First-principles data

rhombohedral V2CoNiSi2 [#166], (11-20) facet, 5.7 Å film by GGA-PBEsol -> electron work function 4.45 eV
cubic RuFeAl2 [#225], (110) facet, 4.1 Å film by PBEsol+DMFT -> calculated band gap Eg 0.00 eV
Cs2K2HgSb2 [R-3m], (11-20) surface, 15.2 Å film by TM -> electron affinity χ 2.28 eV
orthorhombic Gd3BiO7 [#63], neutral Gd vacancy defect (8-fold site), 44-atom cell by r²SCAN -> total spin moment per cell 74 μB, largest local magnetic moment (spin contribution) 6.753 μB
hexagonal titanium(IV) sulfide [#186], 2D sheet, 1 layer by optPBE-vdW -> electron affinity χ 5.91 eV
AgInTe2 [I-42d], Co substituting for Ag, 1 in 8 by r²SCAN -> unit cell dimension a 6.487 angstrom, lattice parameter c 12.81 angstrom, average bond length at the dopant site (4 nearest neighbors) 2.588 angstrom, volumetric strain based on volume per atom -1.197 %
tetragonal Pd2In3 [#127], (100) facet, 10.9 Å film by r²SCAN -> mean nearest-neighbour distance 2.704 angstrom, slab thickness between the outermost nuclei 9.688 angstrom, minimum nearest-neighbour distance 2.672 angstrom
Nb5Si3 [Fmmm], Pb substituting for Nb (4-fold site), 1 in 20 by HSE03 -> DOS within ~0.4 eV of EF 0.379 states/eV per atom
tetragonal Rb2TeBr4I2 [#87], neutral Te-on-I antisite defect, 36-atom cell by GGA-PBEsol -> calculated maximum bandgap in the neighbourhood of the Fermi energy 1.299 eV, calculated electronic gap between occupied and empty levels 0.000 eV
stannite CZGSe [#121], Hf-on-Cu substitution, 1 in 8 by r²SCAN -> substitution energy E_sub 0.04 eV
hexagonal Sc2Mn3Ge [#194], (10-10) facet, 12.7 Å film by GGA-PBEsol -> surface formation energy 2.22 J/m^2
tetragonal MgTi2Mo [#123], (110) facet, 11.4 Å film by WC -> calculated band gap Eg 0.00 eV
tetragonal V2NiAu [#123], neutral vanadium-on-Au antisite defect, 32-atom cell by r²SCAN -> DOS within ~0.4 eV of EF 1.034 states/eV per atom
tetragonal Hf4CuGa [#124], (101) facet, 4.0 Å film by BEEF-vdW (remark: doubtful: it includes the strain energy of another functional's geometry) -> surface formation energy 1.84 J/m^2
orthorhombic TiCu4 [#62], (001) facet, 12.8 Å film by r2SCAN+rVV10 -> surface formation energy 2.36 J/m^2
Ga5As3Se3 [Pmm2] by GGA-PBEsol -> conduction-band effective mass 0.07 m₀
trigonal CaMgZn2Al2 [#164] by r²SCAN -> unit cell dimension a 4.396 angstrom, lattice parameter c 7.100 angstrom
TaNb2VN4 [P-6m2], neutral Ta-on-V antisite, 32-atom cell, from the pure elements by optB86b-vdW (remark: doubtful: it includes the strain energy of another functional's geometry) -> formation energy E_f -0.27 eV
NiPtF6 [R-3] by SCAN -> largest local magnetic moment (spin contribution) 1.733 μB
HgZn4S3Te2 [R3m], (11-20) surface, 6.1 Å film by HSE12 -> electron affinity χ 3.47 eV
V3Al [Cmmm], neutral V vacancy (next to 14 V), 36-atom cell by r²SCAN -> mean outward relaxation of the nearest neighbours around the defect -0.036 angstrom, largest displacement magnitude among host-lattice atoms 0.162 angstrom
hexagonal La2Ni3Ge [#187] by GGA-PBEsol (remark: without LO-TO splitting) -> ω_max(Γ) 250 cm^-1
zinc metasilicate ilmenite, (11-20) facet, 9.5 Å film by GGA-PBEsol -> electron affinity χ 4.24 eV
Ti5In2Bi [I4/mmm], (100) surface, 6.3 Å film by LDA -> calculated band gap Eg 0.00 eV